crystal	symmetry	method	average electron effective mass [mₑ]
Bi2O3	#159	DFT (PBEsol)	0.32
BaSr3Hf2Se8	#6	BEEF-vdW	0.65